uncovered (100) face of copper, surface Cu atom (bonded to 8 Cu, and to O of the adsorbate; 0.1 Å above the adsorbate-free surface's top heavy atom; one of 4 alike) beside intact adsorbed OH, adsorbed at a surface density of 0.99 × 10¹⁴ per cm² by RPBE ΔSCF on r2SCAN+rVV10 geometries → Cu 2p3/2 binding energy (referenced to the Fermi level, calibrated to one measured line) 932.38 eV, Cu 2p3/2 chemical shift referenced to the substrate's own Cu 2p3/2 line -0.43 eV